DFT results

In-Ga-Zn oxide (amorphous, 4:1:1 metal atomic ratio), O atom (bonded to 3 In and 1 Ga; 2.77 Å from the defect) at an O vacancy holding two H (charge 0; as two H on metals; the missing O was bonded to 3 In and 1 Zn; nearest metals In at 2.2 Å, Zn at 2.2 Å, In at 2.3 Å, In at 2.5 Å and Ga at 3.2 Å)
functional: HSE06 on r²SCAN geometries
remark: such values missed their lab check; a learned potential made the glass
oxygen-17 quadrupolar coupling C_Q: 3.28 MHz

InGaZnO$_4$ (amorphous, quench rate = 3 K/ps), O atom (bonded to 2 In and 1 Ga; 3.80 Å from the defect) at an O vacancy (charge +2; the missing O was bonded to 1 Ga and 2 Zn; nearest metals Zn at 2.2 Å, Ga at 2.7 Å, Zn at 2.8 Å, Zn at 3.0 Å and Ga at 3.5 Å)
functional: LAK on r²SCAN geometries
remark: such values missed their lab check; a learned potential made the glass; includes a lasting rearrangement of the glass
oxygen-17 quadrupolar coupling C_Q: 4.88 MHz

amorphous InZnO_x (In/Zn = 1/3), O atom (bonded to 1 In and 3 Zn; 2.55 Å from the defect) at an O vacancy with one H 3.5 Å away (charge -1; as H on metal; the missing O was bonded to 1 In and 3 Zn; the metals nearest to the vacant site are Zn at 1.5 Å, Zn at 2.0 Å, Zn at 2.1 Å, In at 2.1 Å and In at 3.5 Å)
functional: HSE06 on r²SCAN geometries
remark: such values missed their lab check; a learned potential made the glass; it may ionize in a larger cell; metals trap two of the electrons, and in HSE06 such forms are almost never as stable as charge +1
oxygen-17 quadrupolar coupling C_Q: 3.19 MHz

amorphous Ga-Zn oxide (Ga:Zn = 5:1), O atom (bonded to 3 Ga; 2.51 Å from the defect) at interstitial H (charge -1; as a hydroxyl; nearest metals Ga at 2.5 Å, Zn at 2.6 Å, Ga at 2.7 Å, Zn at 2.8 Å and Ga at 3.0 Å)
functional: LAK on r²SCAN geometries
remark: such values missed their lab check; a learned potential made the glass; metals trap two of the electrons
oxygen-17 quadrupolar coupling C_Q: 5.95 MHz